| Compound | Space group | Functional | Computed band gap [eV] |
|---|---|---|---|
| InGaAsP | R3m | r2SCAN+rVV10 | 0.33 |